{"formula": "PtIr₅", "sg": "P4/mmm", "xc": "DFT (PBEsol)", "ρλ figure of merit for basal-plane transport [10⁻¹⁶ Ω m²]": 3.995, "ρλ along the c-axis [10⁻¹⁶ Ω m²]": 5.475, "ν_VRH": 0.269, "longitudinal wave velocity of the polycrystalline aggregate [km/s]": 5.305, "polycrystalline transverse sound velocity [km/s]": 2.980, "Debye temperature (elastic) [K]": 407.6}
{"formula": "GaInZrHf", "sg": "P4mm", "xc": "r2SCAN meta-GGA", "ρλ figure of merit for basal-plane transport [10⁻¹⁶ Ω m²]": 10.02, "ρλ along the c-axis [10⁻¹⁶ Ω m²]": 36.77}
{"formula": "Ti₃Si", "sg": "I4/mmm", "xc": "r2SCAN meta-GGA", "ρλ figure of merit for basal-plane transport [10⁻¹⁶ Ω m²]": 12.11, "ρλ along the c-axis [10⁻¹⁶ Ω m²]": 14.71}
{"formula": "BaIr", "sg": "P63/mmc", "xc": "DFT (PBEsol)", "remark": "doubtful", "ρλ figure of merit for basal-plane transport [10⁻¹⁶ Ω m²]": 68.68}
{"formula": "trigonal BaSi₂", "case": "+1.5% biaxial (0001) strain at constant perpendicular cell length", "xc": "DFT (PBEsol)", "ρλ figure of merit for basal-plane transport [10⁻¹⁶ Ω m²]": 18.37, "ρλ along the c-axis [10⁻¹⁶ Ω m²]": 26.47, "total energy per atom referenced to zero strain [meV per atom]": 5.239, "⟨σ∥⟩ (tension positive) [GPa]": 2.105}
{"formula": "CsN2", "sg": "I4/mmm", "xc": "WC", "ρλ figure of merit for basal-plane transport [10⁻¹⁶ Ω m²]": 22.90, "ρλ along the c-axis [10⁻¹⁶ Ω m²]": 11.55}
{"formula": "GaNi₂La", "sg": "R-3m", "xc": "r2SCAN meta-GGA", "ρλ figure of merit for basal-plane transport [10⁻¹⁶ Ω m²]": 9.501, "ρλ along the c-axis [10⁻¹⁶ Ω m²]": 15.52}
{"formula": "CaNiSi2", "sg": "R-3m", "xc": "DFT-LDA", "ρλ figure of merit for basal-plane transport [10⁻¹⁶ Ω m²]": 13.80, "ρλ along the c-axis [10⁻¹⁶ Ω m²]": 21.32}
{"formula": "BaScMg2In2", "sg": "P-3m1", "xc": "DFT (PBEsol)", "ρλ figure of merit for basal-plane transport [10⁻¹⁶ Ω m²]": 15.14, "ρλ along the c-axis [10⁻¹⁶ Ω m²]": 36.82, "ν_VRH": 0.229, "longitudinal wave velocity of the polycrystalline aggregate [km/s]": 4.037, "polycrystalline transverse sound velocity [km/s]": 2.393, "Debye temperature (elastic) [K]": 260.0}
{"formula": "BaSrCu4", "sg": "P6/mmm", "xc": "DFT (PBEsol)", "ρλ figure of merit for basal-plane transport [10⁻¹⁶ Ω m²]": 13.82, "ρλ along the c-axis [10⁻¹⁶ Ω m²]": 26.37, "ν_VRH": 0.296, "longitudinal wave velocity of the polycrystalline aggregate [km/s]": 3.678, "polycrystalline transverse sound velocity [km/s]": 1.981, "Debye temperature (elastic) [K]": 233.8}
{"formula": "Ru₂YSrSi₂", "sg": "P4mm", "xc": "DFT (PBEsol)", "ρλ figure of merit for basal-plane transport [10⁻¹⁶ Ω m²]": 22.06, "ρλ along the c-axis [10⁻¹⁶ Ω m²]": 16.89, "ν_VRH": 0.214, "longitudinal wave velocity of the polycrystalline aggregate [km/s]": 4.529, "polycrystalline transverse sound velocity [km/s]": 2.732, "Debye temperature (elastic) [K]": 327.3}
{"formula": "AlZr₂C", "sg": "R-3m", "xc": "DFT (PBEsol)", "ρλ figure of merit for basal-plane transport [10⁻¹⁶ Ω m²]": 13.90, "ρλ along the c-axis [10⁻¹⁶ Ω m²]": 49.51}
{"formula": "body-centered cubic Na", "case": "-2.25% biaxial (111) strain at constant perpendicular cell length", "xc": "r2SCAN+D3(BJ)-ATM", "ρλ figure of merit for basal-plane transport [10⁻¹⁶ Ω m²]": 13.54, "ρλ along the c-axis [10⁻¹⁶ Ω m²]": 13.57, "total energy per atom referenced to zero strain [meV per atom]": 2.230, "⟨σ∥⟩ (tension positive) [GPa]": -0.476}
{"formula": "Ga₃Ni₂Sr", "sg": "P6/mmm", "xc": "DFT (PBEsol)", "ρλ figure of merit for basal-plane transport [10⁻¹⁶ Ω m²]": 10.16, "ρλ along the c-axis [10⁻¹⁶ Ω m²]": 8.315, "ν_VRH": 0.294, "longitudinal wave velocity of the polycrystalline aggregate [km/s]": 4.746, "polycrystalline transverse sound velocity [km/s]": 2.565, "Debye temperature (elastic) [K]": 335.2}
{"formula": "NiCuSb₂", "sg": "P-3m1", "xc": "DFT (PBEsol)", "ρλ figure of merit for basal-plane transport [10⁻¹⁶ Ω m²]": 9.936, "ρλ along the c-axis [10⁻¹⁶ Ω m²]": 14.40}
{"formula": "AuLaSi₂", "sg": "R-3m", "xc": "r2SCAN meta-GGA", "ρλ figure of merit for basal-plane transport [10⁻¹⁶ Ω m²]": 50.44, "ρλ along the c-axis [10⁻¹⁶ Ω m²]": 63.10}